Relaxed structures from a DFT study of O2 adsorbed on Rh(211) precovered with 7.5 O per nm²

They can include metastable forms and reference structures, such as a clean host or a free molecule. Learned potentials proposed many of the starting structures, and made any amorphous part.

A slab (O10Rh72), relaxed in rev-vdW-DF2 with the first 36 atoms held:
82
Lattice="10.4379 0 0 -2.0876 10.227 0 0 0 22.5" pbc="T T F"
Rh 9.394 0.852 6
Rh 7.307 2.557 6
Rh 5.219 4.261 6
Rh 3.131 5.966 6
Rh 1.044 7.67 6
Rh -1.044 9.375 6
Rh 3.479 0 6.778
Rh 1.392 1.704 6.778
Rh -0.696 3.409 6.778
Rh 7.654 5.114 6.778
Rh 5.567 6.818 6.778
Rh 3.479 8.523 6.778
Rh 5.915 0.852 7.556
Rh 3.827 2.557 7.556
Rh 1.74 4.261 7.556
Rh -0.348 5.966 7.556
Rh 8.002 7.67 7.556
Rh 5.915 9.375 7.556
Rh 0 0 8.334
Rh 8.35 1.704 8.334
Rh 6.263 3.409 8.334
Rh 4.175 5.114 8.334
Rh 2.088 6.818 8.334
Rh 0 8.523 8.334
Rh 2.436 0.852 9.112
Rh 0.348 2.557 9.112
Rh 8.698 4.261 9.112
Rh 6.611 5.966 9.112
Rh 4.523 7.67 9.112
Rh 2.436 9.375 9.112
Rh 6.959 0 9.89
Rh 4.871 1.704 9.89
Rh 2.783 3.409 9.89
Rh 0.696 5.114 9.89
Rh -1.392 6.818 9.89
Rh 6.959 8.523 9.89
Rh 9.377 0.84 10.622
Rh 1.039 7.661 10.624
Rh -1.035 9.385 10.6
Rh 7.298 2.54 10.701
Rh 5.207 4.263 10.673
Rh 3.107 5.949 10.691
Rh 3.487 -0.001 11.41
Rh 1.383 1.713 11.413
Rh 9.718 3.39 11.412
Rh 7.651 5.107 11.422
Rh 3.466 8.501 11.39
Rh 5.55 6.8 11.469
Rh 5.895 0.86 12.189
Rh 3.853 2.55 12.187
Rh 1.74 4.233 12.171
Rh -0.374 5.964 12.181
Rh 8.014 7.68 12.194
Rh 5.912 9.365 12.188
Rh -0.003 8.577 12.882
Rh -2.034 10.222 12.879
Rh 8.379 1.603 13.065
Rh 6.228 3.374 13.083
Rh 4.155 5.195 13.052
Rh 1.991 6.83 13.064
Rh 2.406 0.805 13.71
Rh 0.364 2.539 13.722
Rh 2.389 9.339 13.73
Rh 6.605 6.022 13.8
Rh 4.529 7.726 13.768
Rh 8.677 4.19 13.858
Rh 4.819 1.635 14.592
Rh 2.803 3.365 14.6
Rh 0.661 4.999 14.577
Rh -1.119 7.089 14.63
Rh 7.132 8.799 14.603
Rh 6.857 0.004 14.706
O 8.781 0.49 14.736
O 6.889 4.271 14.704
O 0.847 6.91 14.8
O 3.509 5.076 14.873
O -0.445 3.528 15.239
O 3.556 8.73 15.2
O 7.498 7.036 15.299
O 2.929 1.62 15.422
O 5.648 1.843 16.336
O 6.754 1.104 16.382

A slab (O10Rh72), relaxed in rev-vdW-DF2 with the first 36 atoms held:
82
Lattice="10.4379 0 0 -2.0876 10.227 0 0 0 22.5" pbc="T T F"
Rh 9.394 0.852 6
Rh 7.307 2.557 6
Rh 5.219 4.261 6
Rh 3.131 5.966 6
Rh 1.044 7.67 6
Rh -1.044 9.375 6
Rh 3.479 0 6.778
Rh 1.392 1.704 6.778
Rh -0.696 3.409 6.778
Rh 7.654 5.114 6.778
Rh 5.567 6.818 6.778
Rh 3.479 8.523 6.778
Rh 5.915 0.852 7.556
Rh 3.827 2.557 7.556
Rh 1.74 4.261 7.556
Rh -0.348 5.966 7.556
Rh 8.002 7.67 7.556
Rh 5.915 9.375 7.556
Rh 0 0 8.334
Rh 8.35 1.704 8.334
Rh 6.263 3.409 8.334
Rh 4.175 5.114 8.334
Rh 2.088 6.818 8.334
Rh 0 8.523 8.334
Rh 2.436 0.852 9.112
Rh 0.348 2.557 9.112
Rh 8.698 4.261 9.112
Rh 6.611 5.966 9.112
Rh 4.523 7.67 9.112
Rh 2.436 9.375 9.112
Rh 6.959 0 9.89
Rh 4.871 1.704 9.89
Rh 2.783 3.409 9.89
Rh 0.696 5.114 9.89
Rh -1.392 6.818 9.89
Rh 6.959 8.523 9.89
Rh 7.297 2.555 10.625
Rh 1.028 7.67 10.62
Rh 9.371 0.846 10.671
Rh 5.184 4.269 10.67
Rh 3.104 5.955 10.673
Rh -1.068 9.386 10.667
Rh -0.681 3.381 11.43
Rh 7.662 5.093 11.413
Rh 5.542 6.793 11.446
Rh 3.467 8.494 11.389
Rh 1.407 10.206 11.424
Rh 1.378 1.684 11.453
Rh -0.347 5.958 12.147
Rh 5.932 0.846 12.156
Rh 3.84 2.541 12.198
Rh 1.751 4.263 12.188
Rh 8.016 7.654 12.166
Rh 5.933 9.346 12.156
Rh 6.238 3.463 12.932
Rh -0.044 8.535 12.945
Rh 8.292 1.803 13.014
Rh 2.003 6.869 12.995
Rh 10.396 0.048 13.105
Rh 4.141 5.141 13.121
Rh 2.461 0.723 13.709
Rh 8.763 4.254 13.738
Rh 6.592 5.898 13.717
Rh 4.554 7.664 13.735
Rh 0.403 2.566 13.755
Rh 2.531 9.367 13.757
Rh 5.297 1.699 14.64
Rh -1.107 6.792 14.619
Rh 7.198 8.359 14.639
Rh 3.114 3.135 14.738
O 0.925 6.831 14.69
Rh 5.144 10.08 14.654
O 9.293 0.01 14.847
O 7.221 1.847 14.786
Rh 1.279 4.912 15.005
O 3.314 5.049 14.969
O 3.775 8.746 15.199
O 3.476 1.299 15.269
O -0.698 4.916 15.295
O 7.484 6.584 15.319
O 0.481 2.294 15.709
O 1.438 3.228 16.12

A slab (O10Rh72), relaxed in rev-vdW-DF2 with the first 36 atoms held:
82
Lattice="10.4379 0 0 -2.0876 10.227 0 0 0 22.5" pbc="T T F"
Rh 9.394 0.852 6
Rh 7.307 2.557 6
Rh 5.219 4.261 6
Rh 3.131 5.966 6
Rh 1.044 7.67 6
Rh -1.044 9.375 6
Rh 3.479 0 6.778
Rh 1.392 1.704 6.778
Rh -0.696 3.409 6.778
Rh 7.654 5.114 6.778
Rh 5.567 6.818 6.778
Rh 3.479 8.523 6.778
Rh 5.915 0.852 7.556
Rh 3.827 2.557 7.556
Rh 1.74 4.261 7.556
Rh -0.348 5.966 7.556
Rh 8.002 7.67 7.556
Rh 5.915 9.375 7.556
Rh 0 0 8.334
Rh 8.35 1.704 8.334
Rh 6.263 3.409 8.334
Rh 4.175 5.114 8.334
Rh 2.088 6.818 8.334
Rh 0 8.523 8.334
Rh 2.436 0.852 9.112
Rh 0.348 2.557 9.112
Rh 8.698 4.261 9.112
Rh 6.611 5.966 9.112
Rh 4.523 7.67 9.112
Rh 2.436 9.375 9.112
Rh 6.959 0 9.89
Rh 4.871 1.704 9.89
Rh 2.783 3.409 9.89
Rh 0.696 5.114 9.89
Rh -1.392 6.818 9.89
Rh 6.959 8.523 9.89
Rh 7.331 2.566 10.63
Rh 5.215 4.25 10.611
Rh 9.381 0.828 10.669
Rh 3.123 5.939 10.684
Rh 1.043 7.654 10.707
Rh -1.05 9.334 10.701
Rh 1.374 1.673 11.385
Rh 9.737 3.396 11.424
Rh 7.632 5.122 11.42
Rh 5.549 6.82 11.389
Rh 3.437 8.496 11.472
Rh 1.366 10.204 11.46
Rh 5.921 0.881 12.127
Rh 3.837 2.535 12.152
Rh 1.714 4.244 12.157
Rh -0.357 5.958 12.173
Rh 8.001 7.657 12.2
Rh 5.882 9.382 12.187
Rh 6.303 3.403 12.895
Rh 0.017 0.034 13.014
Rh 8.379 1.746 12.99
Rh 4.249 5.019 12.984
Rh 2.2 6.643 13.124
Rh -0.03 8.57 13.205
Rh 0.319 2.586 13.739
Rh 8.638 4.275 13.708
Rh 4.538 7.732 13.742
Rh 2.429 0.985 13.773
Rh 6.587 5.998 13.751
Rh 2.514 9.622 13.833
O 1.558 8.034 14.319
Rh 6.922 0.182 14.609
Rh 4.899 1.972 14.641
Rh 2.67 3.524 14.639
Rh 6.823 8.519 14.635
O 4.621 3.924 14.73
Rh 0.496 5.069 14.733
Rh 8.967 6.769 14.68
O 8.291 1.428 14.895
O 2.315 5.526 14.936
O 7.942 9.97 14.857
O -0.731 8.398 15.043
O 1.536 2.022 15.218
O 5.678 7.032 15.216
O 5.206 0.262 15.547
O 9.124 4.981 15.485

A slab (O10Rh72), relaxed in rev-vdW-DF2 with the first 36 atoms held:
82
Lattice="10.4379 0 0 -2.0876 10.227 0 0 0 22.5" pbc="T T F"
Rh 9.394 0.852 6
Rh 7.307 2.557 6
Rh 5.219 4.261 6
Rh 3.131 5.966 6
Rh 1.044 7.67 6
Rh -1.044 9.375 6
Rh 3.479 0 6.778
Rh 1.392 1.704 6.778
Rh -0.696 3.409 6.778
Rh 7.654 5.114 6.778
Rh 5.567 6.818 6.778
Rh 3.479 8.523 6.778
Rh 5.915 0.852 7.556
Rh 3.827 2.557 7.556
Rh 1.74 4.261 7.556
Rh -0.348 5.966 7.556
Rh 8.002 7.67 7.556
Rh 5.915 9.375 7.556
Rh 0 0 8.334
Rh 8.35 1.704 8.334
Rh 6.263 3.409 8.334
Rh 4.175 5.114 8.334
Rh 2.088 6.818 8.334
Rh 0 8.523 8.334
Rh 2.436 0.852 9.112
Rh 0.348 2.557 9.112
Rh 8.698 4.261 9.112
Rh 6.611 5.966 9.112
Rh 4.523 7.67 9.112
Rh 2.436 9.375 9.112
Rh 6.959 0 9.89
Rh 4.871 1.704 9.89
Rh 2.783 3.409 9.89
Rh 0.696 5.114 9.89
Rh -1.392 6.818 9.89
Rh 6.959 8.523 9.89
Rh 7.289 2.56 10.628
Rh 1.033 7.666 10.608
Rh -1.07 9.4 10.644
Rh 9.357 0.854 10.66
Rh 5.196 4.283 10.658
Rh 3.105 5.955 10.68
Rh 9.742 3.392 11.402
Rh 7.677 5.103 11.429
Rh 3.466 8.505 11.396
Rh 1.382 1.664 11.486
Rh 5.537 6.784 11.468
Rh 1.398 10.217 11.452
Rh 5.906 9.336 12.138
Rh 5.914 0.869 12.155
Rh 3.84 2.523 12.195
Rh 1.761 4.219 12.158
Rh -0.342 5.971 12.156
Rh 8.008 7.659 12.17
Rh -0.02 8.533 12.85
Rh 6.236 3.495 12.924
Rh 10.338 0.038 13.016
Rh 8.256 1.815 13.016
Rh 2.021 6.907 13.007
Rh 4.117 5.16 13.142
Rh 6.644 5.916 13.737
Rh 0.374 2.546 13.751
Rh 8.825 4.345 13.786
Rh 4.604 7.678 13.76
Rh 2.53 9.413 13.765
Rh 2.265 0.551 14.003
Rh 5.247 1.767 14.639
Rh 2.975 3.169 14.602
Rh 0.938 4.998 14.634
Rh 5.118 10.094 14.632
Rh -0.883 6.97 14.741
Rh 7.343 8.434 14.733
O 9.219 0.101 14.775
O 7.178 1.868 14.781
O 1.075 6.956 14.82
O 3.023 5.035 14.886
O -0.389 3.643 15.212
O 3.776 8.76 15.199
O 3.463 1.476 15.346
O 7.632 6.575 15.291
O -0.486 9.858 15.723
O -1.233 8.732 15.831

A slab (O10Rh72), relaxed in rev-vdW-DF2 with the first 36 atoms held:
82
Lattice="10.4379 0 0 -2.0876 10.227 0 0 0 22.5" pbc="T T F"
Rh 9.394 0.852 6
Rh 7.307 2.557 6
Rh 5.219 4.261 6
Rh 3.131 5.966 6
Rh 1.044 7.67 6
Rh -1.044 9.375 6
Rh 3.479 0 6.778
Rh 1.392 1.704 6.778
Rh -0.696 3.409 6.778
Rh 7.654 5.114 6.778
Rh 5.567 6.818 6.778
Rh 3.479 8.523 6.778
Rh 5.915 0.852 7.556
Rh 3.827 2.557 7.556
Rh 1.74 4.261 7.556
Rh -0.348 5.966 7.556
Rh 8.002 7.67 7.556
Rh 5.915 9.375 7.556
Rh 0 0 8.334
Rh 8.35 1.704 8.334
Rh 6.263 3.409 8.334
Rh 4.175 5.114 8.334
Rh 2.088 6.818 8.334
Rh 0 8.523 8.334
Rh 2.436 0.852 9.112
Rh 0.348 2.557 9.112
Rh 8.698 4.261 9.112
Rh 6.611 5.966 9.112
Rh 4.523 7.67 9.112
Rh 2.436 9.375 9.112
Rh 6.959 0 9.89
Rh 4.871 1.704 9.89
Rh 2.783 3.409 9.89
Rh 0.696 5.114 9.89
Rh -1.392 6.818 9.89
Rh 6.959 8.523 9.89
Rh 7.308 2.537 10.628
Rh 1.045 7.651 10.63
Rh 9.416 0.829 10.657
Rh 5.221 4.235 10.671
Rh 3.146 5.941 10.682
Rh -1.049 9.343 10.68
Rh 1.377 1.682 11.447
Rh 9.727 3.409 11.411
Rh 7.641 5.106 11.39
Rh 3.466 8.522 11.427
Rh 1.371 10.22 11.395
Rh 5.554 6.788 11.459
Rh 5.901 0.849 12.173
Rh 3.799 2.579 12.157
Rh 1.714 4.286 12.203
Rh -0.357 5.949 12.154
Rh 7.99 7.663 12.191
Rh 5.907 9.398 12.177
Rh 8.413 1.692 12.925
Rh 6.359 3.358 13.003
Rh 2.155 6.796 12.983
Rh 0.025 8.454 13.02
Rh 4.24 5.089 13.108
Rh -2.03 10.179 13.094
Rh 2.419 0.925 13.748
Rh 0.272 2.545 13.711
Rh 8.73 4.319 13.749
Rh 4.502 7.688 13.733
Rh 6.617 6.014 13.756
Rh 2.436 9.464 13.793
O 1.122 7.537 14.495
Rh 4.686 1.946 14.64
Rh 6.914 0.385 14.651
Rh 2.53 3.618 14.678
Rh 8.841 7.071 14.743
Rh 6.753 8.802 14.672
O 6.636 2.308 14.78
Rh 0.616 5.547 14.785
O -1.815 9.129 14.849
O 4.379 3.994 14.864
O 3.631 0.381 15.2
O 7.848 5.369 15.163
O 0.692 3.599 15.294
O 4.93 8.757 15.33
O 0.144 6.072 16.617
O -0.752 7.058 16.562

A slab (O8Rh72), relaxed in rev-vdW-DF2 with the first 36 atoms held:
80
Lattice="10.4379 0 0 -2.0876 10.227 0 0 0 22.5" pbc="T T F"
Rh 9.394 0.852 6
Rh 7.307 2.557 6
Rh 5.219 4.261 6
Rh 3.131 5.966 6
Rh 1.044 7.67 6
Rh -1.044 9.375 6
Rh 3.479 0 6.778
Rh 1.392 1.704 6.778
Rh -0.696 3.409 6.778
Rh 7.654 5.114 6.778
Rh 5.567 6.818 6.778
Rh 3.479 8.523 6.778
Rh 5.915 0.852 7.556
Rh 3.827 2.557 7.556
Rh 1.74 4.261 7.556
Rh -0.348 5.966 7.556
Rh 8.002 7.67 7.556
Rh 5.915 9.375 7.556
Rh 0 0 8.334
Rh 8.35 1.704 8.334
Rh 6.263 3.409 8.334
Rh 4.175 5.114 8.334
Rh 2.088 6.818 8.334
Rh 0 8.523 8.334
Rh 2.436 0.852 9.112
Rh 0.348 2.557 9.112
Rh 8.698 4.261 9.112
Rh 6.611 5.966 9.112
Rh 4.523 7.67 9.112
Rh 2.436 9.375 9.112
Rh 6.959 0 9.89
Rh 4.871 1.704 9.89
Rh 2.783 3.409 9.89
Rh 0.696 5.114 9.89
Rh -1.392 6.818 9.89
Rh 6.959 8.523 9.89
Rh 9.377 0.844 10.629
Rh 1.037 7.661 10.623
Rh -1.038 9.386 10.6
Rh 7.297 2.543 10.7
Rh 5.212 4.267 10.667
Rh 3.107 5.949 10.69
Rh 1.381 1.712 11.419
Rh 9.717 3.394 11.417
Rh 7.654 5.109 11.419
Rh 3.464 8.498 11.389
Rh 1.391 10.22 11.413
Rh 5.556 6.795 11.465
Rh 5.89 0.86 12.184
Rh 3.849 2.565 12.152
Rh 1.738 4.228 12.175
Rh -0.378 5.963 12.182
Rh 8.003 7.686 12.201
Rh 5.925 9.364 12.168
Rh 0.06 0.003 12.899
Rh -0.019 8.563 12.874
Rh 8.38 1.612 13.077
Rh 6.224 3.386 13.086
Rh 4.151 5.2 13.068
Rh 1.98 6.824 13.065
Rh 2.405 0.803 13.729
Rh 0.365 2.531 13.73
Rh 2.385 9.338 13.72
Rh 6.601 6.022 13.808
Rh 4.503 7.693 13.756
Rh 8.671 4.192 13.86
Rh 4.813 1.63 14.476
Rh 2.825 3.35 14.605
Rh 0.659 4.997 14.583
Rh -1.136 7.091 14.628
Rh 7.101 8.846 14.624
Rh 4.734 10.198 14.563
O 6.878 4.272 14.723
O 8.649 0.534 14.821
O 0.831 6.912 14.798
O 3.468 5.082 14.885
O -0.444 3.525 15.241
O 3.568 8.747 15.202
O 7.483 7.072 15.293
O 3.065 1.604 15.438
